Simulation summary

We ran r2SCAN on an extra O atom in amorphous Ta2N (mean over cells) (remark: not checked against measurements; a learned potential made the glass) and found that its zero-point correction to the activation energy of permeation (from triplet O2 gas) is 0.02 eV.